*RhCl(CO)₂ → *Rh(CO)₂ + *Cl over Rh(100)
functional: RPBE//rev-vdW-DF2
remark: it probably has a faster way to split
activation energy from the adsorbed reactant: 0.14 eV
transition-state energy referenced to the vapor-phase reactant: -2.30 eV

dissociation of adsorbed Ru(acac)2(CO)₂ into Ru(CH₃C(O)CHC(CH₂)O)(acac)(CO)₂* and H* over Ru(0001) at a precoverage of 3.8 NH per nm², 1.59 nm² cell, acac: acetylacetonate
functional: RPBE//rev-vdW-DF2
remark: any barrier to entering the layer is left out
transition-state energy referenced to the vapor-phase reactant: 1.41 eV